Relaxed structures from a DFT study of these cases:
- an As dangling bond (backed by three Ga) with O in place of the As near the interface of HfO2 on GaAs(110)
- an As dangling bond (backed by three Ga) near the interface of HfO2 on GaAs(110)

They can include metastable forms and reference structures, such as a clean host or a free molecule. Learned potentials proposed many of the starting structures, and made any amorphous part.

A periodic cell (As47Ga48H3Hf39O79, charge -1, net moment 1 μB), relaxed in r2SCAN:
216
Lattice="11.3358 0 0 0 12.0234 0 -0.0142 0.5917 27.5038" pbc="T T T"
As 7.033 11.959 0.01
Ga 8.18 2.212 0.095
As 1.26 0.12 0.299
As 6.94 4.471 0.307
As 1.337 4.019 0.429
Ga 8.722 10.051 0.397
Ga 2.849 2.039 0.454
Ga 8.592 6.352 0.523
Ga 2.644 10.16 0.585
As 1.245 8.094 0.724
Ga 2.592 6.038 0.798
Ga 5.83 0.109 2.19
As 9.788 2.147 2.184
Ga 5.758 8.157 2.339
Ga 11.295 0.173 2.355
As 4.328 2.087 2.413
Ga 11.265 4.081 2.414
Ga 5.649 4.177 2.391
As 4.315 10.166 2.359
As 4.281 6.186 2.506
As 9.9 10.169 2.544
As 9.917 6.15 2.557
Ga 11.252 8.173 2.736
As 7.065 0.139 4.349
Ga 8.489 2.136 4.292
As 1.402 0.17 4.388
Ga 2.89 2.131 4.407
As 1.421 4.123 4.386
As 7.063 4.135 4.413
As 7.075 8.168 4.443
Ga 2.868 10.204 4.385
Ga 2.83 6.147 4.489
Ga 8.455 6.144 4.501
Ga 8.471 10.182 4.505
As 1.468 8.18 4.578
As 9.907 2.157 6.332
Ga 0.01 0.167 6.431
Ga 5.674 0.158 6.364
Ga 0.008 4.15 6.388
Ga 5.667 4.145 6.433
Ga 5.658 8.183 6.439
As 4.242 10.191 6.424
As 4.245 2.147 6.455
As 4.264 6.159 6.481
As 9.923 6.159 6.464
Ga 0.002 8.173 6.536
As 9.931 10.179 6.485
Ga 8.502 2.166 8.351
As 1.443 4.173 8.378
As 7.075 4.162 8.446
Ga 2.826 10.2 8.442
As 7.097 12.172 8.366
Ga 2.833 2.151 8.463
Ga 2.857 6.176 8.494
Ga 8.497 6.172 8.457
As 1.436 8.17 8.519
As 7.08 8.189 8.454
Ga 8.53 10.175 8.494
As 1.395 12.19 8.48
As 9.963 2.194 10.334
Ga 5.665 12.183 10.346
Ga 0.053 4.191 10.367
Ga 5.623 4.168 10.442
Ga 5.641 8.227 10.444
As 4.227 2.147 10.482
As 4.253 6.199 10.522
As 9.919 6.166 10.455
Ga 0.043 8.137 10.537
As 4.19 10.209 10.469
As 9.983 10.154 10.509
Ga 0.013 12.2 10.539
As 7.265 12.183 12.217
Ga 8.489 2.274 12.257
As 1.511 4.17 12.335
As 7.02 4.19 12.443
Ga 8.377 6.212 12.365
As 7.017 8.23 12.451
Ga 8.563 10.123 12.502
Ga 2.735 10.207 12.502
Ga 2.901 2.129 12.586
As 1.444 8.115 12.58
As 1.356 12.229 12.642
Ga 2.963 6.144 12.652
Ga 5.669 12.107 13.952
As 10.009 2.338 14.21
Ga 11.315 4.502 14.158
As 9.659 6.244 14.418
Ga 11.166 8.2 14.432
As 4.151 10.232 14.422
Ga 5.684 4.169 14.535
Ga 5.643 8.248 14.508
As 4.333 2.07 14.574
Ga 11.117 12.229 14.64
As 9.78 10.196 14.689
As 4.286 6.191 14.753
H 8.956 2.394 15.295
O 1.157 5.068 15.428
O 6.487 11.693 15.61
H 6.606 8.469 15.715
O 7.014 4.143 15.962
O 0.393 8.032 16.328
O 0.079 0.73 16.523
Hf 4.363 11.941 16.636
Hf 8.32 5.639 16.749
Hf 1.561 6.269 16.832
O 8.653 7.915 17.226
O 9.065 3.842 17.308
O 6.517 6.322 17.437
Hf 10.237 9.085 17.356
Hf 7.231 11.634 17.404
O 3.075 1.207 17.479
O 5.846 1.216 17.477
O 2.733 10.767 17.497
Hf 6.918 2.887 17.628
O 3.224 7.51 17.645
O 8.518 1.338 17.691
Hf 10.384 2.35 17.657
O 2.885 4.938 17.714
O 5.37 10.531 17.789
O 8.986 10.689 17.826
O 5.086 3.805 17.862
O 0.222 5.555 18.045
Hf 4.631 5.968 18.034
Hf 1.289 12.2 18.076
O 1.074 2.49 18.208
Hf 3.204 3.04 18.393
Hf 3.703 9.31 18.507
O 0.08 10.426 18.687
O 8.704 5.969 18.753
Hf 7.407 7.591 18.948
O 10.804 0.951 19.14
O 10.609 7.958 19.077
O 5.271 7.791 19.242
O 7.246 11.814 19.506
Hf 9.318 11.714 19.633
O 7.154 3.244 19.661
O 10.413 3.488 19.681
Hf 10.545 5.95 19.652
O 2.156 9.089 19.89
O 7.691 9.304 19.877
O 1.934 0.701 19.992
O 4.342 2.166 20.042
O 4.931 5.266 19.987
O 2.256 3.782 20.057
O 4.204 10.388 20.241
Hf 0.721 2.441 20.445
Hf 0.165 9.155 20.405
Hf 6.278 10.489 20.675
O 7.241 6.854 20.847
Hf 8.77 3.427 20.941
O 8.934 1.282 20.987
Hf 5.522 3.484 20.969
O 0.667 6.428 21.034
O 10.134 10.607 21.092
O 9.4 5.315 21.23
Hf 3.494 0.609 21.255
Hf 5.258 6.81 21.317
O 3.287 7.092 21.456
Hf 2.244 5.207 21.568
O 5.43 12.136 21.616
O 10.044 8.066 21.73
Hf 3.131 9.184 21.778
O 5.294 8.842 21.908
O 0.172 1.31 22.083
O 0.887 3.727 22.113
O 7.202 4.376 22.112
O 4.115 4.334 22.248
O 1.142 8.938 22.264
O 7.533 10.871 22.346
O 2.91 1.912 22.576
Hf 8.182 6.293 22.602
O 3.065 11.084 22.593
O 5.936 2.349 22.714
Hf 9.193 9.598 22.778
Hf 9.678 0.937 22.885
O 9.309 3.037 22.868
Hf 0.186 7.292 23.143
O 5.86 6.536 23.231
O 7.728 8.288 23.342
O 1.774 5.926 23.392
Hf 6.261 12.292 23.413
O 9.996 6.052 23.609
Hf 0.977 2.441 23.754
O 10.049 11.177 23.78
O 7.911 1.157 24.05
Hf 4.235 3.087 23.973
Hf 7.57 3.202 24.008
Hf 5.801 8.659 23.984
O 3.545 8.819 23.976
O 10.2 8.621 24.255
O 5.542 10.629 24.316
O 4.607 0.993 24.493
O 7.808 5.33 24.487
O 10.733 1.489 24.601
Hf 3.433 11.415 24.588
O 1.776 12.514 24.665
O 2.451 3.253 24.846
O 4.02 5.089 24.813
O 0.213 4.207 24.875
O 5.917 3.551 25.049
O 0.854 7.289 25.193
Hf 9.828 5.024 25.349
Hf 2.039 5.293 25.305
Hf 5.836 5.715 25.262
O 0.944 9.897 25.31
Hf 0.008 11.694 25.376
O 5.8 7.654 25.646
Hf 2.48 8.573 25.68
O 8.781 3.329 25.792
Hf 10.564 8.609 26.206
O 3.401 10.339 26.326
O 3.103 6.809 26.435
O 9.877 6.591 26.579
O 10.118 10.647 26.6
H 3.881 2.611 26.796
O 8.776 8.73 27.375

A periodic cell (As47Ga48H3Hf39O79), relaxed in r2SCAN:
216
Lattice="11.3358 0 0 0 12.0234 0 -0.0142 0.5917 27.5038" pbc="T T T"
As 7.042 11.953 0.005
Ga 8.194 2.212 0.072
As 1.26 0.127 0.293
As 6.953 4.471 0.296
Ga 2.865 2.035 0.443
As 1.349 4.006 0.426
Ga 8.752 10.054 0.384
Ga 8.652 6.312 0.501
Ga 2.605 10.146 0.552
As 1.23 8.091 0.724
Ga 2.561 6.047 0.772
Ga 5.886 0.145 2.195
As 9.792 2.142 2.178
Ga 11.302 0.175 2.351
As 4.338 2.089 2.41
Ga 5.71 4.147 2.39
Ga 11.281 4.064 2.41
As 4.266 10.251 2.36
As 4.246 6.113 2.505
As 9.91 10.167 2.541
As 9.938 6.138 2.557
Ga 11.256 8.169 2.743
Ga 5.364 8.191 2.846
Ga 8.514 2.132 4.296
As 1.392 0.186 4.395
As 7.068 0.151 4.366
Ga 2.911 2.127 4.417
As 1.42 4.102 4.393
As 7.067 4.116 4.431
Ga 2.831 10.223 4.434
Ga 2.804 6.126 4.527
Ga 8.476 6.096 4.493
As 7.122 8.166 4.478
Ga 8.493 10.223 4.502
As 1.467 8.175 4.586
As 9.911 2.155 6.34
Ga 0.011 0.167 6.448
Ga 5.677 0.16 6.386
Ga 0.01 4.145 6.4
As 4.244 10.193 6.438
As 4.246 2.142 6.467
Ga 5.668 4.136 6.454
As 4.264 6.15 6.492
As 9.923 6.157 6.465
Ga 0.003 8.169 6.548
Ga 5.648 8.178 6.481
As 9.933 10.175 6.488
Ga 8.504 2.164 8.362
As 1.443 4.171 8.383
As 7.101 12.17 8.376
Ga 2.83 2.148 8.475
As 7.077 4.158 8.455
Ga 2.852 6.173 8.51
Ga 8.498 6.164 8.463
As 1.434 8.167 8.525
As 7.088 8.186 8.464
Ga 2.822 10.196 8.459
Ga 8.533 10.177 8.503
As 1.395 12.187 8.487
As 9.965 2.192 10.338
Ga 0.051 4.189 10.373
Ga 5.663 12.182 10.356
As 4.226 2.145 10.486
Ga 5.619 4.165 10.451
As 4.251 6.197 10.526
As 9.919 6.163 10.455
Ga 0.04 8.134 10.546
Ga 5.633 8.225 10.452
As 4.189 10.209 10.476
As 9.983 10.151 10.511
Ga 0.011 12.197 10.548
As 7.265 12.184 12.218
Ga 8.487 2.275 12.259
As 1.51 4.168 12.335
As 7.019 4.189 12.443
Ga 8.373 6.21 12.364
As 7.016 8.229 12.447
Ga 8.559 10.123 12.504
Ga 2.728 10.207 12.509
Ga 2.896 2.129 12.591
As 1.442 8.114 12.58
As 1.353 12.228 12.644
Ga 2.958 6.143 12.658
Ga 5.663 12.108 13.948
As 10.007 2.342 14.207
Ga 11.311 4.505 14.155
As 9.657 6.248 14.412
Ga 11.161 8.203 14.428
As 4.15 10.232 14.42
Ga 5.68 4.17 14.534
Ga 5.64 8.248 14.505
As 4.33 2.071 14.572
Ga 11.11 12.231 14.639
As 4.286 6.193 14.749
As 9.775 10.198 14.684
H 8.949 2.405 15.288
O 1.155 5.076 15.418
O 6.481 11.693 15.605
H 6.61 8.47 15.706
O 7.012 4.146 15.956
O 0.393 8.037 16.319
O 0.078 0.732 16.515
Hf 4.365 11.942 16.633
Hf 8.318 5.642 16.742
Hf 1.562 6.274 16.824
O 8.654 7.918 17.218
O 9.063 3.845 17.302
Hf 10.237 9.087 17.348
O 6.517 6.327 17.432
Hf 7.234 11.638 17.395
O 3.076 1.209 17.473
O 5.848 1.219 17.471
O 2.733 10.769 17.49
Hf 10.385 2.354 17.647
Hf 6.92 2.889 17.62
O 3.227 7.513 17.638
O 8.521 1.34 17.683
O 2.887 4.94 17.701
O 5.373 10.533 17.789
O 8.987 10.691 17.818
O 5.089 3.809 17.861
O 0.227 5.558 18.038
Hf 4.631 5.97 18.028
Hf 1.291 12.205 18.068
O 1.076 2.493 18.199
Hf 3.205 3.044 18.381
Hf 3.702 9.313 18.498
O 8.707 5.973 18.746
O 0.078 10.433 18.682
Hf 7.411 7.596 18.939
O 10.806 0.957 19.132
O 10.614 7.962 19.068
O 5.272 7.796 19.241
O 7.251 11.818 19.498
Hf 10.547 5.953 19.642
Hf 9.323 11.717 19.619
O 7.155 3.248 19.654
O 10.415 3.492 19.673
O 2.156 9.091 19.883
O 7.695 9.306 19.875
O 1.934 0.703 19.986
O 4.34 2.167 20.038
O 2.256 3.786 20.046
O 4.922 5.269 19.985
O 4.199 10.396 20.235
Hf 0.723 2.444 20.433
Hf 0.166 9.163 20.394
Hf 6.277 10.494 20.658
O 7.243 6.854 20.838
Hf 8.772 3.427 20.93
O 8.936 1.286 20.981
Hf 5.521 3.488 20.957
O 0.667 6.427 21.033
O 10.133 10.613 21.085
Hf 3.496 0.608 21.243
O 9.402 5.316 21.221
Hf 5.259 6.822 21.301
O 3.288 7.096 21.454
Hf 2.252 5.206 21.556
O 5.434 12.14 21.607
O 10.045 8.068 21.718
Hf 3.13 9.188 21.765
O 5.294 8.85 21.902
O 0.176 1.311 22.074
O 0.898 3.725 22.108
O 7.203 4.376 22.104
O 4.114 4.325 22.244
O 1.142 8.945 22.258
O 7.532 10.869 22.338
O 2.915 1.903 22.578
Hf 8.185 6.292 22.587
O 3.073 11.085 22.59
O 5.941 2.349 22.709
Hf 9.192 9.601 22.761
Hf 9.682 0.942 22.873
O 9.312 3.041 22.864
Hf 0.189 7.291 23.121
O 5.859 6.539 23.221
O 7.731 8.287 23.331
O 1.779 5.928 23.383
Hf 6.268 12.29 23.401
O 10.001 6.051 23.595
Hf 0.99 2.434 23.739
O 10.054 11.178 23.77
O 7.915 1.158 24.043
Hf 4.239 3.083 23.964
Hf 7.563 3.2 23.987
Hf 5.811 8.663 23.972
O 3.548 8.823 23.968
O 10.195 8.62 24.243
O 5.549 10.631 24.316
O 4.617 0.993 24.492
O 7.812 5.325 24.475
O 10.742 1.49 24.592
Hf 3.447 11.414 24.578
O 1.78 12.5 24.665
O 2.458 3.246 24.848
O 4.02 5.093 24.803
O 0.223 4.202 24.866
O 5.918 3.556 25.044
Hf 5.837 5.72 25.232
O 0.853 7.29 25.183
Hf 9.833 5.012 25.321
Hf 2.041 5.287 25.285
O 0.935 9.885 25.317
Hf 0.008 11.694 25.355
O 5.801 7.655 25.638
Hf 2.482 8.568 25.652
O 8.785 3.325 25.786
Hf 10.568 8.606 26.182
O 3.395 10.332 26.324
O 3.099 6.811 26.432
O 9.898 6.576 26.561
O 10.118 10.641 26.586
H 3.903 2.599 26.795
O 8.778 8.715 27.398

A periodic cell (As47Ga48H3Hf39O79), relaxed in r2SCAN:
216
Lattice="11.3358 0 0 0 12.0234 0 -0.0142 0.5917 27.5038" pbc="T T T"
As 7.022 0 0.008
Ga 8.233 2.235 0.115
As 1.257 0.085 0.304
As 6.915 4.442 0.303
Ga 2.833 2.04 0.425
As 1.367 4.066 0.439
Ga 8.509 10.036 0.558
Ga 2.686 10.142 0.567
Ga 8.348 6.433 0.691
As 1.3 8.076 0.717
Ga 2.686 6.052 0.788
O 7.551 8.226 0.876
Ga 5.849 0.172 2.19
As 9.832 2.169 2.184
Ga 6.049 8.235 2.205
As 4.442 10.155 2.27
Ga 11.328 0.19 2.368
As 4.313 2.109 2.394
Ga 11.295 4.113 2.414
Ga 5.665 4.171 2.399
As 4.449 6.275 2.415
As 9.936 6.18 2.526
As 9.936 10.193 2.535
Ga 11.285 8.193 2.711
As 7.107 0.161 4.335
Ga 8.532 2.155 4.296
As 1.496 4.185 4.349
Ga 2.961 10.193 4.336
As 1.469 0.161 4.363
Ga 2.912 2.156 4.402
As 7.105 4.149 4.401
Ga 2.942 6.215 4.417
As 7.157 8.192 4.411
Ga 8.514 6.155 4.5
As 1.518 8.201 4.541
Ga 8.534 10.212 4.514
As 9.983 2.177 6.306
Ga 0.075 0.174 6.417
Ga 5.716 0.18 6.352
As 4.281 2.165 6.438
Ga 0.08 4.182 6.365
Ga 5.709 4.159 6.422
As 4.312 6.178 6.45
Ga 5.699 8.2 6.397
As 4.29 10.207 6.398
As 9.977 6.174 6.455
Ga 0.056 8.189 6.52
As 9.987 10.198 6.483
Ga 8.559 2.182 8.329
As 7.143 12.191 8.348
As 1.489 4.188 8.367
As 7.119 4.172 8.429
Ga 8.535 6.185 8.444
As 7.12 8.202 8.413
Ga 2.866 10.211 8.423
Ga 2.876 2.165 8.454
Ga 2.898 6.191 8.472
As 1.477 8.183 8.505
Ga 8.569 10.189 8.485
As 1.441 12.203 8.469
As 10 2.205 10.322
Ga 5.704 12.194 10.331
Ga 0.086 4.204 10.354
Ga 5.66 4.175 10.429
As 9.949 6.175 10.444
Ga 5.676 8.235 10.413
As 4.228 10.219 10.449
As 4.263 2.156 10.472
As 4.29 6.207 10.501
Ga 0.074 8.145 10.525
As 10.014 10.162 10.499
Ga 0.045 12.208 10.526
Ga 8.517 2.28 12.244
As 7.292 12.189 12.209
As 1.537 4.179 12.326
As 7.047 4.193 12.435
Ga 8.403 6.216 12.356
As 7.041 8.233 12.427
Ga 8.586 10.127 12.49
Ga 2.761 10.212 12.484
Ga 2.921 2.135 12.572
Ga 2.992 6.152 12.638
As 1.469 8.119 12.568
As 1.38 12.232 12.631
Ga 5.684 12.109 13.937
Ga 0.001 4.508 14.15
As 10.033 2.344 14.202
As 9.671 6.242 14.419
Ga 11.183 8.197 14.422
As 4.171 10.232 14.407
Ga 5.698 4.169 14.523
Ga 5.666 8.246 14.488
As 4.347 2.069 14.562
Ga 11.13 12.23 14.63
As 4.307 6.192 14.745
As 9.799 10.194 14.682
H 8.98 2.401 15.29
O 1.17 5.072 15.43
O 6.495 11.702 15.601
H 6.636 8.469 15.691
O 7.011 4.14 15.969
O 0.395 8.027 16.327
O 0.066 0.73 16.526
Hf 4.355 11.948 16.62
Hf 8.315 5.633 16.751
Hf 1.55 6.267 16.842
O 8.648 7.907 17.233
O 9.052 3.837 17.323
Hf 10.229 9.078 17.341
O 6.514 6.317 17.449
Hf 7.218 11.627 17.395
O 3.067 1.209 17.479
O 5.837 1.212 17.477
O 2.721 10.77 17.487
Hf 6.907 2.884 17.634
O 3.226 7.506 17.641
O 8.512 1.328 17.706
Hf 10.372 2.344 17.659
O 2.873 4.936 17.735
O 5.36 10.524 17.768
O 8.964 10.67 17.828
O 5.076 3.799 17.871
O 0.206 5.541 18.049
Hf 4.625 5.96 18.037
Hf 1.281 12.204 18.071
O 1.062 2.478 18.22
Hf 3.191 3.036 18.4
Hf 3.697 9.315 18.488
O 0.057 10.431 18.685
O 8.695 5.965 18.765
Hf 7.406 7.589 18.954
O 10.79 0.947 19.148
O 10.624 7.949 19.063
O 5.266 7.779 19.25
O 7.228 11.802 19.505
Hf 9.304 11.707 19.621
O 7.138 3.238 19.677
O 10.4 3.477 19.694
Hf 10.53 5.94 19.653
O 2.145 9.087 19.876
O 7.688 9.291 19.919
O 1.911 0.683 20.003
O 4.902 5.248 20.005
O 4.325 2.156 20.058
O 2.232 3.753 20.073
O 4.198 10.381 20.231
Hf 0.154 9.166 20.383
Hf 0.697 2.416 20.46
Hf 6.267 10.494 20.683
O 7.23 6.831 20.85
Hf 8.759 3.41 20.949
O 8.907 1.264 20.988
Hf 5.509 3.468 20.986
O 0.655 6.394 21.046
O 10.122 10.615 21.104
Hf 3.471 0.602 21.259
O 9.396 5.3 21.255
Hf 5.244 6.812 21.3
O 3.269 7.074 21.455
Hf 2.248 5.173 21.57
O 5.404 12.122 21.64
O 10.028 8.042 21.688
Hf 3.117 9.169 21.756
O 5.282 8.839 21.903
O 0.126 1.291 22.114
O 0.859 3.708 22.131
O 7.197 4.357 22.141
O 1.13 8.918 22.248
O 4.085 4.294 22.265
O 7.529 10.889 22.365
O 2.866 1.871 22.604
Hf 8.161 6.275 22.604
O 3.033 11.064 22.588
O 5.904 2.336 22.735
Hf 9.179 9.582 22.75
Hf 9.623 0.896 22.886
O 9.296 2.995 22.871
Hf 0.176 7.247 23.065
O 5.834 6.527 23.227
O 7.723 8.282 23.342
O 1.752 5.894 23.387
Hf 6.23 12.289 23.436
O 9.96 6.068 23.66
Hf 0.885 2.438 23.771
O 9.989 11.149 23.837
O 3.529 8.784 23.95
Hf 4.197 3.066 23.989
Hf 7.57 3.204 24.029
Hf 5.79 8.659 23.971
O 7.88 1.158 24.079
O 10.255 8.609 24.174
O 5.497 10.621 24.309
O 4.558 0.984 24.521
O 7.782 5.344 24.511
O 10.661 1.456 24.647
Hf 3.369 11.429 24.567
O 1.646 12.451 24.679
O 2.378 3.237 24.836
O 3.983 5.05 24.817
O 0.125 4.261 24.945
O 5.899 3.549 25.048
Hf 5.792 5.712 25.249
O 0.857 7.269 25.182
Hf 2.001 5.271 25.301
Hf 9.757 5.139 25.438
O 0.914 9.904 25.359
Hf 11.244 11.678 25.436
O 5.786 7.655 25.638
Hf 2.516 8.556 25.66
O 8.796 3.386 25.8
Hf 10.7 8.568 26.09
O 3.396 10.327 26.288
O 3.126 6.804 26.401
O 9.591 6.896 26.605
O 9.865 10.325 26.641
H 3.858 2.602 26.76

A periodic cell (As47Ga48H3Hf39O79, charge +1, net moment 1 μB), relaxed in r2SCAN:
216
Lattice="11.3358 0 0 0 12.0234 0 -0.0142 0.5917 27.5038" pbc="T T T"
As 7.042 11.947 0.005
Ga 8.188 2.207 0.064
As 1.261 0.125 0.293
As 6.953 4.465 0.296
Ga 2.864 2.028 0.44
As 1.353 4 0.429
Ga 8.751 10.043 0.378
Ga 8.651 6.306 0.495
Ga 2.604 10.141 0.548
As 1.233 8.087 0.727
Ga 2.561 6.042 0.769
Ga 5.884 0.143 2.189
As 9.791 2.14 2.175
Ga 11.302 0.174 2.347
As 4.339 2.089 2.409
Ga 5.712 4.144 2.385
Ga 11.28 4.061 2.403
As 4.263 10.253 2.359
As 4.249 6.112 2.502
As 9.911 10.168 2.537
As 9.939 6.136 2.553
Ga 11.256 8.167 2.737
Ga 5.36 8.192 2.844
Ga 8.517 2.131 4.289
As 1.392 0.19 4.394
As 7.07 0.155 4.361
Ga 2.912 2.129 4.409
As 1.421 4.106 4.387
As 7.069 4.121 4.429
Ga 2.833 10.225 4.427
Ga 2.806 6.127 4.516
Ga 8.479 6.097 4.484
As 7.125 8.169 4.473
Ga 8.496 10.224 4.495
As 1.466 8.18 4.584
As 9.913 2.163 6.337
Ga 0.016 0.169 6.443
Ga 5.681 0.161 6.377
Ga 0.015 4.149 6.39
Ga 5.673 4.137 6.447
As 4.245 10.199 6.433
As 4.248 2.149 6.461
As 4.265 6.159 6.487
As 9.925 6.164 6.46
Ga 0.007 8.17 6.544
Ga 5.655 8.181 6.471
As 9.935 10.183 6.484
Ga 8.513 2.163 8.357
As 1.445 4.18 8.376
As 7.082 4.167 8.45
As 7.105 12.178 8.367
Ga 2.838 2.152 8.468
Ga 2.861 6.174 8.503
Ga 8.506 6.167 8.456
As 1.432 8.178 8.528
As 7.093 8.194 8.457
Ga 2.831 10.196 8.455
Ga 8.54 10.179 8.499
As 1.398 12.196 8.487
As 9.971 2.2 10.335
Ga 0.062 4.189 10.368
Ga 5.629 4.162 10.447
Ga 5.649 8.224 10.446
Ga 5.673 12.18 10.351
As 4.232 2.15 10.476
As 4.258 6.206 10.518
As 9.921 6.169 10.451
As 4.196 10.214 10.472
As 9.983 10.165 10.51
Ga 0.046 8.132 10.552
Ga 0.027 12.198 10.554
As 7.275 12.189 12.207
Ga 8.504 2.272 12.265
As 1.521 4.172 12.326
As 7.028 4.192 12.436
Ga 8.386 6.207 12.367
As 7.026 8.234 12.442
Ga 8.573 10.121 12.518
Ga 2.74 10.199 12.507
Ga 2.91 2.126 12.588
As 1.446 8.116 12.58
As 1.364 12.23 12.65
Ga 2.974 6.137 12.655
Ga 5.681 12.075 13.95
As 10.022 2.351 14.204
Ga -0.005 4.512 14.154
As 9.664 6.245 14.41
Ga 11.168 8.193 14.438
As 4.162 10.218 14.414
As 4.361 2.064 14.548
Ga 5.701 4.159 14.537
Ga 5.657 8.236 14.505
As 4.308 6.186 14.729
As 9.787 10.2 14.677
Ga 11.114 12.235 14.65
H 8.974 2.413 15.293
O 1.182 5.11 15.395
O 6.492 11.682 15.603
H 6.625 8.46 15.704
O 7.019 4.139 15.951
O 0.394 8.04 16.317
O 0.078 0.731 16.513
Hf 4.37 11.935 16.642
Hf 8.323 5.644 16.752
Hf 1.559 6.274 16.84
O 8.657 7.906 17.217
O 9.059 3.841 17.307
O 6.517 6.319 17.43
Hf 10.24 9.079 17.361
Hf 7.242 11.635 17.4
O 3.075 1.21 17.452
O 5.848 1.212 17.468
O 2.739 10.765 17.49
Hf 6.922 2.884 17.622
O 3.228 7.504 17.631
O 8.52 1.337 17.676
Hf 10.385 2.356 17.664
O 2.886 4.934 17.7
O 5.376 10.527 17.788
O 8.993 10.686 17.813
O 5.088 3.803 17.852
O 0.207 5.542 18.022
Hf 4.634 5.96 18.034
Hf 1.292 12.2 18.068
O 1.077 2.486 18.199
Hf 3.205 3.036 18.383
Hf 3.705 9.304 18.501
O 0.081 10.425 18.684
O 8.705 5.97 18.752
Hf 7.408 7.59 18.945
O 10.808 0.947 19.134
O 10.621 7.951 19.067
O 5.272 7.788 19.239
O 7.255 11.811 19.496
Hf 10.548 5.941 19.645
Hf 9.327 11.706 19.627
O 7.156 3.239 19.654
O 10.417 3.482 19.673
O 2.16 9.082 19.882
O 7.702 9.302 19.871
O 1.942 0.7 19.98
O 4.342 2.161 20.033
O 2.256 3.78 20.046
O 4.927 5.261 19.983
O 4.204 10.387 20.235
Hf 0.727 2.435 20.439
Hf 0.171 9.152 20.399
Hf 6.28 10.486 20.661
O 7.243 6.849 20.84
Hf 8.772 3.419 20.933
O 8.941 1.277 20.982
Hf 5.523 3.478 20.958
O 0.67 6.419 21.027
O 10.139 10.602 21.087
Hf 3.5 0.6 21.243
O 9.403 5.307 21.22
Hf 5.259 6.809 21.308
O 3.29 7.088 21.454
Hf 2.253 5.198 21.557
O 5.439 12.134 21.603
O 10.049 8.059 21.718
Hf 3.135 9.18 21.767
O 5.298 8.84 21.903
O 0.179 1.302 22.077
O 0.9 3.717 22.111
O 7.205 4.369 22.103
O 4.118 4.322 22.242
O 1.147 8.936 22.259
O 7.535 10.861 22.337
O 2.918 1.898 22.576
Hf 8.188 6.285 22.588
O 3.077 11.079 22.59
O 5.943 2.343 22.709
Hf 9.194 9.592 22.761
Hf 9.684 0.936 22.877
O 9.312 3.034 22.866
Hf 0.191 7.283 23.123
O 5.862 6.531 23.225
O 7.735 8.278 23.332
O 1.779 5.921 23.384
Hf 6.27 12.284 23.4
O 10.004 6.042 23.594
Hf 0.993 2.425 23.743
O 10.056 11.17 23.771
O 7.916 1.151 24.045
Hf 4.24 3.078 23.963
Hf 7.562 3.193 23.987
Hf 5.816 8.658 23.974
O 3.551 8.817 23.967
O 10.197 8.611 24.243
O 5.551 10.625 24.317
O 4.62 0.987 24.491
O 7.814 5.317 24.475
O 10.744 1.483 24.595
Hf 3.451 11.409 24.578
O 1.782 12.492 24.668
O 4.02 5.087 24.8
O 2.462 3.237 24.852
O 0.226 4.194 24.87
O 5.918 3.549 25.046
Hf 5.837 5.715 25.229
O 0.854 7.282 25.185
Hf 9.835 5.004 25.319
Hf 2.043 5.28 25.283
O 0.937 9.875 25.321
Hf 0.009 11.685 25.352
O 5.802 7.649 25.639
Hf 2.486 8.561 25.649
O 8.786 3.317 25.789
Hf 10.572 8.597 26.181
O 3.395 10.326 26.325
O 3.1 6.804 26.434
O 9.899 6.568 26.562
O 10.12 10.633 26.587
H 3.913 2.588 26.803
O 8.779 8.708 27.399
